r2SCAN+rVV10 gives one He atom on free-standing monolayer 1H-MoS2 with a vacancy of one Mo and all its six S neighbours (remark: the empty opening is metastable) a zero-point correction to the energy relative to the free gas (at the transition state for passing through) of 0.028 eV.